Computed values

Formula  System  Functional  Remark  Result
interphase-boundary diffusion of Cu along coincidence-matched Ir(111)/O-terminated α-quartz SiO₂(0001)  commensurate 13:4 interface supercell, rotated 13.9°, SiO₂ strained -0.4%/-0.4%  RPBE  the same calculation in r2SCAN missed its lab check; an idealized interface  energy of Cu in the substitutional position above its ground-state configuration there 0.13 eV; relative stability of the Cu_Ir–V_Ir pair (energy above the most stable Cu state there) 0.00 eV; energy of the Cu interstitial/interstitialcy relative to the lowest-energy Cu configuration there 0.46 eV
copper diffusion along the CSL heterointerface of Rh(111) and Al-terminated α-phase Al₂O₃(0001)  commensurate 3:1 interface supercell, rotated 30°, Al₂O₃ strained -2.2%/-2.2%  GGA-PBEsol  the same calculation in r2SCAN missed its lab check; an idealized interface; the cell's two interfaces act on each other across the thin layer  energy of Cu in the substitutional position above its ground-state configuration there 0.00 eV; relative stability of the Cu_Rh–V_Rh pair (energy above the most stable Cu state there) 1.02 eV; energy of the Cu interstitial/interstitialcy relative to the lowest-energy Cu configuration there 1.97 eV
Cu diffusion along the coincidence interface of Ru(0001) with Si-terminated 3C-SiC(111)  commensurate 4:3 interface supercell, rotated 30°, SiC strained 1.4%/1.4%  RPBE  the same calculation in r2SCAN missed its lab check; an idealized interface  energy of Cu in the substitutional position above its ground-state configuration there 0.00 eV; relative stability of the Cu_Ru–V_Ru pair (energy above the most stable Cu state there) 1.66 eV
Cu diffusion along the Σ5 (001) twist grain boundary in fcc Rh  -  r2SCAN meta-GGA  this method missed its lab check  energy of Cu in the substitutional position above its ground-state configuration there 0.00 eV; relative stability of the Cu_Rh–V_Rh pair (energy above the most stable Cu state there) 1.26 eV